Calculations on the reaction O-H* + W(NtBu)2(NMe2)2 → O-W(NtBu)2(NMe2)* + HNMe2 (first ligand exchange) on α-cristobalite SiO2(101) with 4.9 Q3 silanols (single Si-OH) per nm² (1.63 nm² surface cell) with r2SCAN+rVV10 yield a Bader partial charge of the reacting hydrogen atom at the transition state of 0.59 e, a Bader partial charge of the reacting tungsten atom at the transition state of 2.47 e and a Bader partial charge of the reacting nitrogen atom at the transition state of -1.21 e.